[HSE06 on r2SCAN geometries] a-InGaZnO (In:Ga:Zn = 2:3:1), O atom (bonded to 1 In, 1 Ga and 1 Zn at 1.89 to 2.09 Å), defect-free, melt-quenched sample 7 (remark: such values missed their lab check; a learned potential made the glass): quadrupole coupling C_Q of ¹⁷O = -4.24 MHz
[r²SCAN] amorphous Ga-Zn-O with Ga:Zn = 2:1, O atom (bonded to 2 Ga and 1 Zn; 3.15 Å from the defect) at an O vacancy holding one H (charge -1; as H on metal; the missing O was bonded to 3 Ga; nearest metals Ga at 1.5 Å, Ga at 1.7 Å, Ga at 2.1 Å, Zn at 3.6 Å and Ga at 3.6 Å) (remark: such values missed their lab check; a learned potential made the glass; metals trap two of the electrons): quadrupole coupling C_Q of ¹⁷O = 5.36 MHz, field-gradient asymmetry η = 0.43
[LAK on r2SCAN geometries] a-InGaZnO (In:Ga:Zn = 1:3:6), O atom (bonded to 1 Ga and 2 Zn; 3.72 Å from the defect) at interstitial H (charge +1; as a hydroxyl; nearest metals Ga at 2.4 Å, Ga at 2.5 Å, Zn at 2.6 Å, Zn at 2.7 Å and Ga at 2.9 Å) (remark: such values missed their lab check; a learned potential made the glass; the sign means little, as η is near 1): quadrupole coupling C_Q of ¹⁷O = -4.90 MHz
[LAK on r2SCAN geometries] amorphous In-Ga-O with In:Ga = 1:5, O atom (bonded to 1 In and 2 Ga; 1.77 Å from the defect) at interstitial H (charge +1; as a hydroxyl; nearest metals Ga at 2.3 Å, Ga at 2.5 Å, Ga at 2.6 Å, Ga at 2.7 Å and Ga at 2.9 Å) (remark: such values missed their lab check; a learned potential made the glass): quadrupole coupling C_Q of ¹⁷O = 3.82 MHz
[HSE06 on r2SCAN geometries] a-InGaZnO (In:Ga:Zn = 1:1:2), O atom (bonded to 1 Ga and 3 Zn at 1.88 to 2.08 Å), defect-free, melt-quenched sample 7 (remark: such values missed their lab check; a learned potential made the glass): quadrupole coupling C_Q of ¹⁷O = -3.11 MHz
[r²SCAN] a-InGaZnO (In:Ga:Zn = 2:1:3), O atom (bonded to 1 In and 3 Zn; 3.62 Å from the defect) at an O vacancy holding two H (charge 0; as two H on metals; the missing O was bonded to 3 In and 1 Zn; nearest metals In at 2.0 Å, Zn at 2.3 Å, In at 2.5 Å, In at 2.5 Å and Zn at 2.6 Å) (remark: such values missed their lab check; a learned potential made the glass): quadrupole coupling C_Q of ¹⁷O = 2.81 MHz, field-gradient asymmetry η = 0.83
[HSE06 on r2SCAN geometries] amorphous In-Ga oxide (In:Ga = 1:1), O atom (bonded to 2 In and 1 Ga; 2.52 Å from the defect) at an O vacancy holding one H (charge -1; as H on metal; the missing O was bonded to 1 In and 2 Ga; nearest metals Ga at 1.6 Å, Ga at 1.6 Å, In at 2.3 Å, In at 3.4 Å and Ga at 3.6 Å) (remark: such values missed their lab check; a learned potential made the glass; metals trap two of the electrons, and in HSE06 such forms are almost never as stable as charge +1): quadrupole coupling C_Q of ¹⁷O = 5.82 MHz
[r²SCAN] a-InGaZnO (In:Ga:Zn = 1:3:2), O atom (bonded to 1 In, 1 Ga and 1 Zn; 2.74 Å from the defect) (the lower in coupling of 2 such) at an O vacancy (charge +2; the missing O was bonded to 2 Ga and 1 Zn; nearest metals Ga at 2.0 Å, Zn at 2.2 Å, Ga at 2.2 Å, Ga at 2.9 Å and Ga at 2.9 Å) (remark: such values missed their lab check; a learned potential made the glass): quadrupole coupling C_Q of ¹⁷O = 5.51 MHz, field-gradient asymmetry η = 0.28